According to PBEsol, the (100) surface of CaTl2Br4 (space group C2/m) (6.1 Å film) has an ionization energy of 6.25 eV.

At the HISS level, the (100) surface of AgCd2GaSe4 (space group I-42m) (6.0 Å film) shows an ionization energy of 6.66 eV.

At the HISS level, the (100) surface of In2Al3P2As3 (space group C2) (18.2 Å film) shows an ionization energy of 5.22 eV.

According to TASK, the (110) surface of NaCaCoH6 (space group F-43m) (7.3 Å film) has an ionization energy of 4.57 eV.

According to HISS, the Bi_Te^0 defect (3-fold site) in a sheet of Bi2Sb2Se3Te3 (20-atom cell) (remark: doubtful) has an ionization energy of 5.30 eV.

According to LDA, a sheet of CaTlTeI (space group R3m) (1 layer) (remark: doubtful) has an ionization energy of 6.08 eV.

At the WC level, the Al_Na^0 defect in a sheet of NaAlP2Se6 (40-atom cell) shows an ionization energy of 4.20 eV.

At the rVV10 level, a free-standing 2D crystal of Hf2TiSe6 (space group P-31m) (4 layers) shows an ionization energy of 5.51 eV.

At the PBEsol level, the (100) surface of InGaAs2 (space group P-4m2) (18.7 Å film) shows an ionization energy of 4.78 eV.

At the PBE0@PBE level, the S_Se defect in a sheet of GaSe (1 in 18) shows an ionization energy of 6.53 eV.

At the HSE06+D3(BJ) level, a free-standing 2D crystal of ZrBrCl (space group R3m) (1 layer) (remark: doubtful) shows an ionization energy of 4.36 eV.

According to HSE06, the (100) surface of CuIn2AsTe2 (space group I-4m2) (8.7 Å film) has an ionization energy of 4.80 eV.

At the TPSS level, the (100) surface of MgCd2SSe2 (space group Immm) (7.8 Å film) shows an ionization energy of 5.19 eV.

At the LDA level, the (11-20) surface of HgZn3S3Te (space group P3m1) (10.0 Å film) shows an ionization energy of 5.50 eV.

At the PBEsol level, the (11-20) surface of IrF3 (space group R-3c) (9.9 Å film) shows an ionization energy of 6.80 eV.

At the LDA level, the (11-20) surface of Cd4ZnSSe4 (space group R3m) (4.2 Å film) shows an ionization energy of 5.97 eV.